We ran r2SCAN+rVV10 on Al1 Se2 (#205) (remark: doubtful: it includes the strain energy of another functional's geometry) and found that its E − E(P1) is 139.2 meV per atom.